DFT results

Formula & Space group & System & Functional & Theoretical electronic band gap [eV] \\
\hline
Fe7Co2 & P-3m1 & (0001) surface, 7.3 Å film & PBEsol+DMFT & 0.00 \\